Relaxed structures from a DFT study of Ni on Ga's site at the P core of the Lomer edge dislocation in GaP (F-43m)

They can include metastable forms and reference structures, such as a clean host or a free molecule. Learned potentials proposed many of the starting structures, and made any amorphous part.

The defect in the dipole's cell (Ga279NiP280, charge -3), relaxed in r2SCAN:
560
Lattice="19.1433 -19.3605 -1.9294 19.1434 19.3605 1.9258 0 0 15.4207" pbc="T T T"
Ga 19.153 -17.292 -0.013
P 17.352 -15.86 -0.008
P 21.183 -15.912 -0.002
Ga 19.661 -11.77 -0.001
Ga 23.499 -11.8 -0.002
Ga 15.906 -11.683 -0.005
Ga 12.147 -11.523 -0.005
P 25.498 -10.453 -0.002
P 21.598 -10.383 -0.002
P 10.21 -10.259 -0.001
P 14.076 -10.265 -0.002
P 17.818 -10.339 -0.001
Ga 8.292 -6.416 -0.001
Ga 12.12 -6.417 -0.002
Ga 15.875 -6.312 -0.002
Ga 19.603 -6.22 -0.002
Ga 23.477 -6.195 -0.003
Ga 27.429 -6.093 -0.003
Ga 31.326 -6.103 -0.003
P 10.207 -5.161 -0.001
P 6.457 -5.024 -0.001
P 13.956 -5.024 -0.001
P 17.661 -4.841 -0.002
P 21.479 -4.826 -0.002
P 25.378 -4.761 -0.003
P 33.338 -4.758 -0.003
P 29.382 -4.63 -0.003
Ga 8.994 -1.188 -0.001
Ga 11.416 -1.189 -0.001
Ga 5.314 -0.787 -0.001
Ga 15.091 -0.789 -0.002
Ga 1.443 -0.7 0
Ga 18.952 -0.711 -0.002
Ga 22.848 -0.66 -0.002
Ga 35.778 -0.633 -0.003
Ga 26.833 -0.544 -0.003
Ni 31.988 -0.516 -0.001
P 31.588 -1.801 1.76
Ga 34.517 2.062 1.835
Ga 30.99 2.502 1.823
P 18.769 -18.643 1.917
Ga 17.579 -14.516 1.914
Ga 21.393 -14.55 1.924
P 23.407 -13.198 1.925
P 19.541 -13.135 1.927
P 15.827 -13.004 1.923
Ga 10.208 -8.97 1.925
Ga 14.069 -8.974 1.925
Ga 17.826 -9 1.925
Ga 21.609 -8.992 1.925
Ga 25.501 -9.014 1.923
Ga 29.359 -9.024 1.925
P 8.273 -7.706 1.927
P 12.142 -7.706 1.926
P 15.948 -7.626 1.926
P 19.693 -7.59 1.926
P 23.54 -7.607 1.924
P 27.428 -7.556 1.921
Ga 10.205 -3.881 1.926
Ga 6.57 -3.713 1.926
Ga 13.838 -3.715 1.926
Ga 17.471 -3.482 1.925
Ga 21.302 -3.446 1.924
Ga 25.271 -3.349 1.921
Ga 33.392 -3.317 1.917
Ga 29.529 -3.162 1.931
P 8.449 -2.429 1.926
P 11.962 -2.429 1.927
P 4.911 -2.129 1.926
P 15.497 -2.128 1.925
P 19.289 -2.064 1.925
P 23.157 -2.03 1.923
P 35.525 -2.037 1.915
P 27.19 -1.924 1.915
Ga 7.854 1.834 1.927
Ga 12.554 1.835 1.926
Ga 3.877 2.017 1.926
Ga 16.531 2.015 1.925
Ga 20.395 2.063 1.924
Ga 24.184 2.123 1.919
Ga 27.708 2.563 1.897
P 10.208 2.985 1.927
P 5.989 3.333 1.927
P 14.424 3.33 1.926
P 18.374 3.442 1.926
P 22.195 3.498 1.926
P 32.934 3.734 1.917
P 25.765 3.776 1.927
P 29.368 4.102 1.923
Ga 8.274 7.421 1.927
Ga 12.147 7.421 1.926
Ga 16.062 7.559 1.926
Ga 19.899 7.593 1.926
Ga 23.649 7.691 1.925
Ga 27.414 7.846 1.924
P 10.21 8.883 1.927
P 14.066 8.904 1.926
P 17.963 8.973 1.926
P 21.737 9.026 1.925
P 25.483 9.099 1.926
Ga 19.948 13.147 1.926
Ga 23.679 13.054 1.925
Ga 16.079 13.171 1.926
P 18.077 14.536 1.926
P 21.893 14.521 1.925
Ga 19.149 -17.306 3.846
P 17.351 -15.869 3.848
Ga 15.904 -11.683 3.849
Ga 12.148 -11.52 3.849
P 25.371 -4.765 3.847
P 33.335 -4.777 3.844
P 29.363 -4.66 3.842
Ga 1.443 -0.709 3.849
Ga 22.849 -0.666 3.848
Ga 35.826 -0.672 3.832
Ga 26.815 -0.58 3.833
Ga 31.89 -0.642 3.777
P 24.666 0.79 3.849
P 34.016 0.785 3.825
P 28.241 1.3 3.844
P 30.48 1.282 3.831
Ga 25.663 5.091 3.85
Ga 33.035 5.059 3.829
Ga 29.354 5.346 3.839
P 20.258 17.297 3.85
P 21.174 -15.918 3.851
Ga 19.658 -11.772 3.853
Ga 23.497 -11.802 3.852
P 25.495 -10.455 3.85
P 21.595 -10.384 3.853
P 10.21 -10.258 3.854
P 14.077 -10.264 3.853
P 17.817 -10.34 3.853
Ga 8.292 -6.415 3.854
Ga 12.12 -6.416 3.853
Ga 15.874 -6.311 3.853
Ga 19.601 -6.22 3.853
Ga 23.47 -6.198 3.851
Ga 27.408 -6.116 3.851
Ga 31.322 -6.124 3.86
P 10.206 -5.161 3.854
P 6.456 -5.023 3.854
P 13.956 -5.024 3.854
P 17.66 -4.84 3.853
P 21.476 -4.826 3.852
Ga 8.992 -1.188 3.853
Ga 11.415 -1.189 3.854
Ga 5.311 -0.788 3.853
Ga 15.091 -0.789 3.853
Ga 18.953 -0.712 3.852
P 7.421 0.515 3.853
P 12.987 0.515 3.853
P 3.51 0.668 3.853
P 16.896 0.667 3.853
P 20.775 0.715 3.852
Ga 10.208 4.454 3.854
Ga 6.151 4.717 3.854
Ga 14.263 4.716 3.854
Ga 18.162 4.81 3.853
Ga 21.977 4.855 3.853
P 8.248 5.97 3.854
P 12.168 5.969 3.854
P 16.152 6.158 3.853
P 20.015 6.224 3.854
P 23.723 6.369 3.855
P 27.424 6.569 3.853
P 31.286 6.562 3.85
Ga 14.068 10.343 3.854
Ga 17.949 10.368 3.853
Ga 21.728 10.368 3.853
Ga 25.488 10.391 3.853
P 16.023 11.75 3.853
P 23.609 11.736 3.853
P 12.143 11.797 3.853
P 19.863 11.772 3.853
Ga 18.234 15.923 3.85
Ga 22.075 15.884 3.852
P 18.769 -18.647 5.781
Ga 21.389 -14.554 5.78
Ga 17.573 -14.52 5.78
P 23.403 -13.201 5.779
P 19.537 -13.14 5.78
P 15.829 -13 5.781
Ga 10.209 -8.969 5.782
Ga 14.069 -8.974 5.781
Ga 17.824 -9.001 5.781
Ga 21.606 -8.994 5.78
Ga 25.493 -9.023 5.78
P 8.274 -7.705 5.782
P 12.142 -7.705 5.781
P 15.947 -7.626 5.781
P 19.691 -7.591 5.78
P 23.537 -7.609 5.779
P 27.42 -7.569 5.777
Ga 10.205 -3.881 5.781
Ga 6.57 -3.713 5.781
Ga 13.838 -3.715 5.781
Ga 17.47 -3.482 5.78
Ga 21.299 -3.449 5.779
Ga 25.249 -3.368 5.777
Ga 33.446 -3.384 5.771
Ga 29.382 -3.244 5.777
P 8.448 -2.428 5.781
P 11.961 -2.428 5.782
P 4.909 -2.129 5.782
P 15.497 -2.128 5.781
P 19.289 -2.064 5.78
P 23.155 -2.031 5.779
P 35.533 -2.035 5.774
P 27.169 -1.929 5.776
P 31.53 -1.934 5.775
Ga 7.85 1.833 5.781
Ga 12.554 1.834 5.781
Ga 3.872 2.014 5.781
Ga 16.532 2.014 5.78
Ga 20.397 2.06 5.779
Ga 24.186 2.116 5.776
Ga 34.508 2.093 5.753
Ga 30.999 2.549 5.755
Ga 27.71 2.566 5.769
P 10.206 2.984 5.781
P 5.984 3.331 5.781
P 14.425 3.329 5.781
P 18.377 3.441 5.78
P 22.198 3.494 5.78
P 25.765 3.771 5.779
P 32.938 3.763 5.775
P 29.358 4.115 5.777
Ga 8.272 7.419 5.781
Ga 12.147 7.418 5.781
Ga 16.063 7.557 5.781
Ga 19.9 7.591 5.781
Ga 23.649 7.691 5.781
Ga 27.415 7.847 5.779
P 10.208 8.88 5.78
P 14.066 8.901 5.78
P 17.964 8.972 5.781
P 21.737 9.027 5.781
P 25.483 9.1 5.781
Ga 19.949 13.145 5.78
Ga 23.678 13.054 5.78
Ga 16.085 13.158 5.784
P 18.076 14.533 5.778
P 21.892 14.521 5.779
Ga 19.149 -17.306 7.715
P 17.351 -15.869 7.713
P 21.174 -15.918 7.709
Ga 19.657 -11.773 7.708
Ga 23.494 -11.804 7.707
Ga 15.904 -11.684 7.713
Ga 12.148 -11.52 7.713
P 25.492 -10.459 7.707
P 21.595 -10.385 7.706
P 10.21 -10.258 7.709
P 14.077 -10.264 7.709
P 17.817 -10.34 7.709
Ga 8.292 -6.415 7.71
Ga 12.119 -6.416 7.709
Ga 15.874 -6.311 7.709
Ga 19.599 -6.221 7.708
Ga 23.464 -6.203 7.708
Ga 27.391 -6.133 7.708
Ga 31.321 -6.136 7.707
P 10.206 -5.161 7.709
P 6.456 -5.023 7.709
P 13.955 -5.024 7.709
P 17.659 -4.84 7.708
P 21.474 -4.826 7.708
P 25.365 -4.769 7.708
P 33.338 -4.778 7.707
P 29.35 -4.674 7.708
Ga 8.992 -1.188 7.709
Ga 11.415 -1.188 7.709
Ga 5.31 -0.789 7.71
Ga 15.092 -0.789 7.708
Ga 1.445 -0.714 7.71
Ga 18.954 -0.713 7.708
Ga 22.847 -0.669 7.708
Ga 35.838 -0.68 7.707
Ga 26.807 -0.584 7.708
Ga 31.898 -0.602 7.708
P 7.419 0.514 7.709
P 12.988 0.515 7.709
P 3.508 0.667 7.71
P 16.897 0.667 7.708
P 20.776 0.714 7.708
P 24.666 0.787 7.708
P 34.026 0.785 7.707
P 28.236 1.297 7.708
P 30.475 1.293 7.707
Ga 10.207 4.452 7.709
Ga 6.148 4.715 7.709
Ga 14.263 4.714 7.708
Ga 18.164 4.808 7.708
Ga 21.98 4.852 7.708
Ga 25.666 5.087 7.708
Ga 33.037 5.072 7.707
Ga 29.356 5.351 7.708
P 8.246 5.968 7.708
P 12.167 5.967 7.708
P 16.153 6.156 7.708
P 20.018 6.221 7.708
P 23.726 6.366 7.708
P 27.424 6.569 7.708
P 31.286 6.567 7.707
Ga 10.21 10.326 7.71
Ga 14.071 10.334 7.71
Ga 17.953 10.362 7.71
Ga 21.728 10.368 7.708
Ga 25.488 10.393 7.708
P 16.025 11.741 7.709
P 23.609 11.737 7.708
P 12.141 11.784 7.71
P 19.862 11.771 7.708
Ga 18.245 15.911 7.705
Ga 22.076 15.881 7.707
P 20.258 17.297 7.706
P 18.769 -18.643 9.644
Ga 21.393 -14.55 9.637
Ga 17.579 -14.516 9.647
P 23.406 -13.199 9.635
P 19.541 -13.135 9.634
P 15.826 -13.004 9.639
Ga 10.208 -8.97 9.638
Ga 14.069 -8.974 9.638
Ga 17.825 -9.001 9.637
Ga 21.606 -8.994 9.635
Ga 25.494 -9.023 9.635
P 8.273 -7.705 9.637
P 12.142 -7.706 9.636
P 15.947 -7.626 9.636
P 19.692 -7.591 9.636
P 23.537 -7.609 9.636
P 27.42 -7.569 9.637
Ga 10.205 -3.881 9.637
Ga 6.569 -3.713 9.637
Ga 13.838 -3.715 9.637
Ga 17.47 -3.482 9.636
Ga 21.299 -3.449 9.637
Ga 25.249 -3.368 9.639
Ga 33.446 -3.384 9.643
Ga 29.383 -3.244 9.639
P 8.448 -2.429 9.637
P 11.961 -2.428 9.637
P 4.909 -2.129 9.638
P 15.497 -2.128 9.636
P 19.289 -2.064 9.636
P 23.155 -2.031 9.637
P 35.533 -2.035 9.64
P 27.169 -1.929 9.64
P 31.53 -1.934 9.641
Ga 7.85 1.833 9.637
Ga 12.554 1.834 9.636
Ga 3.872 2.014 9.639
Ga 16.532 2.014 9.636
Ga 20.397 2.06 9.637
Ga 24.186 2.116 9.64
Ga 27.71 2.566 9.646
P 10.206 2.984 9.637
P 5.984 3.331 9.637
P 14.425 3.329 9.636
P 18.377 3.441 9.636
P 22.198 3.494 9.636
P 25.765 3.771 9.636
P 32.938 3.763 9.639
P 29.358 4.115 9.638
Ga 8.269 7.415 9.636
Ga 12.146 7.415 9.636
Ga 16.064 7.554 9.636
Ga 19.902 7.588 9.635
Ga 23.65 7.691 9.634
Ga 27.415 7.847 9.637
P 10.207 8.874 9.636
P 14.067 8.896 9.636
P 17.966 8.967 9.636
P 21.737 9.026 9.634
P 25.483 9.099 9.634
Ga 19.951 13.143 9.636
Ga 23.679 13.054 9.636
Ga 16.094 13.15 9.637
P 18.077 14.534 9.636
P 21.892 14.522 9.636
Ga 34.509 2.093 9.661
Ga 30.999 2.548 9.66
Ga 19.152 -17.292 11.575
P 17.352 -15.86 11.569
P 21.182 -15.913 11.563
Ga 19.66 -11.77 11.563
Ga 23.498 -11.801 11.564
Ga 15.906 -11.683 11.567
Ga 12.147 -11.523 11.568
P 25.496 -10.454 11.565
P 21.597 -10.383 11.563
P 10.21 -10.259 11.564
P 14.076 -10.265 11.564
P 17.818 -10.339 11.564
Ga 8.292 -6.416 11.565
Ga 12.12 -6.417 11.564
Ga 15.874 -6.312 11.564
Ga 19.601 -6.22 11.564
Ga 23.47 -6.199 11.564
Ga 27.408 -6.116 11.564
Ga 31.322 -6.124 11.555
P 10.206 -5.161 11.564
P 6.456 -5.024 11.565
P 13.956 -5.024 11.564
P 17.66 -4.841 11.564
P 21.476 -4.826 11.564
P 25.371 -4.765 11.568
P 33.335 -4.778 11.57
P 29.363 -4.66 11.574
Ga 8.992 -1.188 11.564
Ga 11.415 -1.188 11.565
Ga 5.311 -0.788 11.566
Ga 15.092 -0.789 11.564
Ga 1.443 -0.709 11.571
Ga 18.954 -0.712 11.565
Ga 22.849 -0.666 11.568
Ga 35.827 -0.672 11.582
Ga 26.815 -0.58 11.583
Ga 31.891 -0.642 11.641
P 7.421 0.515 11.565
P 12.987 0.515 11.564
P 3.51 0.668 11.567
P 16.896 0.667 11.564
P 20.775 0.715 11.564
P 24.666 0.79 11.567
P 34.017 0.786 11.589
P 28.242 1.299 11.571
P 30.48 1.282 11.585
Ga 10.207 4.453 11.564
Ga 6.149 4.716 11.565
Ga 14.263 4.715 11.564
Ga 18.163 4.809 11.564
Ga 21.978 4.854 11.564
Ga 25.663 5.091 11.565
Ga 33.035 5.059 11.586
Ga 29.355 5.346 11.576
P 8.247 5.968 11.565
P 12.167 5.967 11.565
P 16.152 6.157 11.565
P 20.016 6.222 11.564
P 23.723 6.369 11.561
P 27.424 6.568 11.562
P 31.286 6.562 11.564
Ga 10.21 10.325 11.563
Ga 14.071 10.333 11.563
Ga 17.954 10.361 11.562
Ga 21.729 10.367 11.563
Ga 25.488 10.391 11.563
P 16.026 11.741 11.563
P 23.609 11.737 11.563
P 12.141 11.783 11.563
P 19.863 11.77 11.564
Ga 18.245 15.911 11.568
Ga 22.076 15.881 11.565
P 20.258 17.297 11.566
P 18.773 -18.638 13.491
Ga 17.588 -14.509 13.491
Ga 21.396 -14.548 13.491
P 23.41 -13.197 13.491
P 19.547 -13.13 13.491
P 15.829 -13.003 13.492
Ga 10.208 -8.97 13.492
Ga 14.069 -8.975 13.491
Ga 17.827 -9.001 13.491
Ga 21.609 -8.992 13.491
Ga 25.501 -9.014 13.492
Ga 29.359 -9.024 13.49
P 8.273 -7.706 13.492
P 12.142 -7.706 13.492
P 15.948 -7.627 13.491
P 19.693 -7.59 13.491
P 23.54 -7.607 13.492
P 27.428 -7.556 13.495
Ga 10.205 -3.881 13.492
Ga 6.57 -3.713 13.492
Ga 13.839 -3.716 13.492
Ga 17.471 -3.482 13.491
Ga 21.302 -3.446 13.492
Ga 25.271 -3.349 13.495
Ga 33.393 -3.318 13.497
Ga 29.531 -3.161 13.485
P 8.449 -2.429 13.492
P 11.962 -2.429 13.492
P 4.911 -2.129 13.493
P 15.498 -2.128 13.491
P 19.289 -2.064 13.492
P 23.157 -2.03 13.493
P 35.526 -2.037 13.498
P 27.19 -1.924 13.5
Ga 7.854 1.834 13.492
Ga 12.554 1.834 13.492
Ga 3.876 2.017 13.494
Ga 16.531 2.015 13.492
Ga 20.395 2.063 13.492
Ga 24.184 2.123 13.497
Ga 27.708 2.562 13.518
P 10.208 2.984 13.492
P 5.989 3.333 13.493
P 14.425 3.33 13.492
P 18.374 3.442 13.492
P 22.195 3.498 13.491
P 32.933 3.734 13.498
P 25.765 3.776 13.488
P 29.368 4.102 13.492
Ga 8.273 7.419 13.492
Ga 12.147 7.418 13.492
Ga 16.063 7.557 13.492
Ga 19.9 7.592 13.491
Ga 23.65 7.69 13.491
Ga 27.415 7.845 13.492
P 10.209 8.88 13.493
P 14.067 8.901 13.493
P 17.963 8.972 13.492
P 21.737 9.026 13.491
P 25.483 9.099 13.49
Ga 19.949 13.145 13.492
Ga 23.679 13.054 13.491
Ga 16.085 13.157 13.489
P 18.076 14.533 13.494
P 21.893 14.521 13.492
Ga 34.517 2.062 13.579
Ga 30.99 2.502 13.591
P 31.592 -1.8 13.659
P 7.424 0.515 15.42
P 12.987 0.515 15.419
P 3.515 0.669 15.42
P 16.895 0.667 15.419
P 20.771 0.716 15.419
P 33.9 0.703 15.417
P 24.662 0.793 15.419
P 30.557 1.111 15.418
P 28.283 1.3 15.418
Ga 10.209 4.454 15.42
Ga 6.153 4.718 15.42
Ga 14.263 4.716 15.419
Ga 18.162 4.811 15.419
Ga 21.977 4.856 15.419
Ga 25.663 5.089 15.418
Ga 33.039 5.055 15.418
Ga 29.352 5.341 15.418
P 8.25 5.971 15.42
P 12.168 5.969 15.42
P 16.151 6.159 15.42
P 20.015 6.224 15.419
P 23.724 6.368 15.418
P 27.424 6.568 15.418
P 31.286 6.558 15.418
Ga 14.068 10.343 15.419
Ga 17.949 10.368 15.419
Ga 21.728 10.368 15.418
Ga 25.488 10.391 15.418
P 16.022 11.75 15.421
P 23.609 11.736 15.418
P 12.143 11.797 15.421
P 19.862 11.772 15.419
Ga 18.235 15.923 15.422
Ga 22.075 15.884 15.42
P 20.259 17.297 15.422
